Simulation summary

According to HSEsol+SOC, the (001) surface of CaMgGe [Pnma] (8.3 Å film) has an electron affinity of 2.4 eV.

At the HSE level, a thin film exposing the (001) face of CsLiPbSe₂ (thickness: approx. 10 Å, indexing: ordered cell, substitution: Tl for outermost Cs) shows an electron affinity of 3.4 eV.